Task: estimate the MACE-MPA-0 (machine-learned potential) result for monoclinic TaNb₄ in C2/m.
Answer: lowest q = 0 optical phonon frequency ν_opt (minus sign if imaginary) 84.01 cm-1

Task: estimate the PET-OMat-S (machine-learned potential) result for rhombohedral Ti₃Nb₃Au₂ in R32.
Answer: lowest q = 0 optical phonon frequency ν_opt (minus sign if imaginary) 86.17 cm-1